Nb9O21(AsO4) [C2] by r²SCAN shifted to the HSE06 gap -> real part of the refractive index for E ∥ b at 589 nm 2.22, refractive index at 589 nm at 56° to the c axis 2.25, refractive index for 589 nm light polarised at an angle of 11° to the a-axis 2.25
Li3TlIn2O6 [C2/m, no. 12] by r²SCAN shifted to the HSE06 gap -> refractive index at 589 nm normal to the ab plane 2.03, refractive index na at 589 nm 2.09, real part of the refractive index for E ∥ b at 589 nm 2.09
Rb5VO4F2 [Amm2, no. 38] by r²SCAN shifted to the HSE06 gap -> refractive index na at 589 nm 1.65, real part of the refractive index for E ∥ b at 589 nm 1.64, refractive index along the c axis at 589 nm 1.64
Rb2CuMgCl5 [Cmc21] by r²SCAN+rVV10 shifted to the HSE06 gap -> refractive index na at 589 nm 1.70, real part of the refractive index for E ∥ b at 589 nm 1.68, refractive index along the c axis at 589 nm 1.68
SnO2 [I4/m, no. 87] by r²SCAN shifted to the HSE06 gap -> ordinary refractive index at 589 nm 1.80, refractive index along the c axis at 589 nm 1.88; vs experiment: SnO2 (cassiterite, P42/mnm): refractive index 1.997 (single crystal, at 589 nm, in the basal plane), refractive index 2.093 (single crystal, at 589 nm, along c)
Cs3RbCu2As2 [Pm, no. 6] by r²SCAN+rVV10 shifted to the HSE06 gap -> refractive index for 589 nm light polarised at an angle of 27° to the a-axis 2.61, refractive index at 589 nm at 48° to the c axis 3.07, real part of the refractive index for E ∥ b at 589 nm 3.41
Mg2NbVO6 [R3, no. 146] by r²SCAN+U shifted to the HSE06 gap -> ordinary refractive index at 589 nm 2.17, refractive index along the c axis at 589 nm 2.14
C2H3ClOS [Pnma, no. 62] by r²SCAN+rVV10 shifted to the HSE06 gap -> refractive index na at 589 nm 1.89, real part of the refractive index for E ∥ b at 589 nm 1.56, refractive index along the c axis at 589 nm 1.87